Simulation summary

We ran r2SCAN on a Si dangling bond (backed by three O) with added S near the interface of SiO2 on Si0.75Ge0.25(110) strained to Si (in the amorphous SiO$_{2}$, 4.3 Å away from interface 2) (remark: one site in one model; the site was built around H, so may be tight; a lower structure may be missing; not checked against measurements) and found that its passivation reaction energy (negative if exothermic) exchanging atoms with orthorhombic S8 (Fermi level at mid-gap of Si0.75Ge0.25) is -0.91 eV and its passivation reaction energy (negative if exothermic) from H2S, releasing H2 (Fermi level at mid-gap of Si0.75Ge0.25) is -0.63 eV. We ran HSE06 on oxygen vacancy with incorporated sulfur near the interface between amorphous Al$_{2}$O$_{3}$ and the amorphous In$_{3}$GaZn$_{2}$O$_{8}$ beneath it (in the amorphous In$_{3}$GaZn$_{2}$O$_{8}$, 0.4 Å away from interface 1) (remark: one site in one model; a lower structure may be missing; the passivant doesn't stay bonded at the defect; includes a wider rearrangement of the stack; an unsure charge correction; its depth differs with its charge; not checked against measurements) and found that its passivation reaction energy (negative if exothermic) exchanging atoms with orthorhombic S$_{8}$, Fermi level at mid-gap of amorphous In$_{3}$GaZn$_{2}$O$_{8}$ is -2.71 eV and its ΔE for passivation by H$_{2}$S with H$_{2}$ released, negative if exothermic, E$_{F}$ at mid-gap of a-In$_{3}$GaZn$_{2}$O$_{8}$ is -2.29 eV.